DFT results

Calculations on a freestanding ZrO2 membrane with (110) faces and 8 cation layers, derived from the monoclinic P21/c polymorph (double-sided H2O adsorption, 1 per side per 39 Å² cell) with r2SCAN+rVV10 (remark: not checked against measurements; sensitive to the arrangement of H; the k-mesh can miss a band edge) yield an ionisation energy (mean of both faces) of 6.81 eV, an electron affinity (mean of both faces) of 2.58 eV and a theoretical band gap (counting any surface states) of 4.23 eV.
With one-shot HSE06 on r2SCAN+rVV10 orbitals and geometries, we obtain for a freestanding (010)-oriented HfO2 thin film 6 cation layers thick, cut from the ferroelectric orthorhombic Pca2_1 phase (bare 1×2 slab, polar axis along c) (remark: not checked against measurements; the k-mesh can miss a band edge) an ionisation energy (mean of both faces) of 8.18 eV, an electron affinity (mean of both faces) of 2.69 eV and a theoretical band gap (counting any surface states) of 5.50 eV.
Calculations on a freestanding (101)-oriented Hf0.5Zr0.5O2 thin film 8 cation layers thick, cut from the ferroelectric orthorhombic Pca2_1 phase (polar c axis, alternating Hf and Zr planes, 1×2 supercell, 3 F⁻ adsorbed on the positive surface and 3 O replaced by F on the negative surface per 74 Å² cell) with r2SCAN+rVV10 (remark: the same calculation in HSE06 missed its lab check; the k-mesh can miss a band edge) yield an ionisation energy (from the bulk band edge, polarization's positive face) of 7.60 eV and an ionisation energy (from the bulk band edge, polarization's negative face) of 7.28 eV.
With r2SCAN+rVV10, we obtain for free-standing GeO2 in the rutile structure (P42/mnm, (100) slab, thickness = 10 cation layers) (nothing adsorbed on either face) (remark: the same calculation in HSE06 missed its lab check; the k-mesh can miss a band edge) an ionisation energy (from the bulk band edge, mean of both faces) of 8.64 eV.
Calculations on a free-standing (001) film of 6 cation layers cut from polar orthorhombic (Pca21) HfO2 (polar axis c, 1×2 cell, with 2 × (OH⁻ added on the positive face and H⁺ added on the negative face), doped with 1 Al for Hf and 1 F for O per 52 Å² cell, dopants in the outermost cation layer at the polarization's positive face) with r2SCAN+rVV10 (remark: not checked against measurements; sensitive to the arrangement of H; the k-mesh can miss a band edge) yield an ionisation energy (polarization's positive face) of 6.85 eV, an ionisation energy (polarization's negative face) of 5.88 eV, an electron affinity (polarization's positive face) of 2.62 eV, an electron affinity (polarization's negative face) of 1.64 eV and a theoretical band gap (counting any surface states) of 4.24 eV.
With one-shot HSE06 on r2SCAN+rVV10 orbitals and geometries, we obtain for free-standing α-Ga2O3 in the corundum structure (R-3c, (10-10) slab, thickness = 7 cation layers) (indices defined for lattice constants 5.0, 5.0, 13.4 Å, nothing adsorbed) (remark: not checked against measurements; the k-mesh can miss a band edge) an ionisation energy (mean of both faces) of 8.06 eV, an electron affinity (mean of both faces) of 4.48 eV and a theoretical band gap (counting any surface states) of 3.59 eV.
With r2SCAN+rVV10, we obtain for a free-standing (-201) film of 6 cation layers cut from θ (C2/m) Al2O3 (indexed on a 11.8 × 2.9 × 5.6 Å cell, bare) (remark: the same calculation in HSE06 missed its lab check; the k-mesh can miss a band edge) an ionisation energy (from the bulk band edge, mean of both faces) of 8.26 eV.
Calculations on a vacuum-separated HfO2 (101) slab containing 6 cation planes and constructed from the tetragonal structure (space group P42/nmc) (3.6 × 3.6 × 5.2 Å cell setting, adsorbate-free, 1 Hf-site Ca dopant(s) and 1 vacant O site(s) per 45 Å² cell, dopants at mid-thickness) with r2SCAN+rVV10 (remark: not checked against measurements; the doped film is only metastable; the k-mesh can miss a band edge) yield an ionisation energy (face with the higher vacuum level) of 7.15 eV, an ionisation energy (face with the lower vacuum level) of 6.91 eV, an electron affinity (face with the higher vacuum level) of 2.55 eV, an electron affinity (face with the lower vacuum level) of 2.31 eV and a theoretical band gap (counting any surface states) of 4.60 eV.
Calculations on free-standing SnO2 in the rutile structure (P42/mnm, (110) slab, thickness = 4 cation layers) ((2×1) cell, 1 NH3(ads)/43 Å² on each side) with r2SCAN+rVV10 (remark: the same calculation in HSE06 missed its lab check; sensitive to the arrangement of H; the k-mesh can miss a band edge) yield an ionisation energy (from the bulk band edge, mean of both faces) of 6.34 eV.
Calculations on free-standing TiO2 in the rutile structure (P42/mnm, (001) slab, thickness = 3 cation layers) (no adsorbates, symmetry imposed) with HSE06 on r2SCAN+rVV10 geometries (remark: not checked against measurements; keeps its phase only while its symmetry is held; the k-mesh can miss a band edge) yield an ionisation energy (mean of both faces) of 6.33 eV, an electron affinity (mean of both faces) of 3.33 eV and a theoretical band gap (counting any surface states) of 3.00 eV.